{"formula": "Al3InO6", "sg": "R3", "xc": "SevenNet-l3i5 (machine-learned potential)", "transverse speed of sound in a polycrystal [km/s]": 4.605, "elastic Debye temperature [K]": 715.1}
{"formula": "CaPbMg4S6O24", "sg": "P-3", "xc": "SevenNet-l3i5 (machine-learned potential)", "transverse speed of sound in a polycrystal [km/s]": 3.152, "elastic Debye temperature [K]": 437.2}
{"formula": "GaBAsN", "sg": "Cm", "xc": "MACE-MPA-0 (machine-learned potential)", "transverse speed of sound in a polycrystal [km/s]": 2.719, "elastic Debye temperature [K]": 381.7}
{"formula": "AlIn3P4", "sg": "P-43m", "xc": "PET-OMat-S (machine-learned potential)", "transverse speed of sound in a polycrystal [km/s]": 2.874, "elastic Debye temperature [K]": 326.5}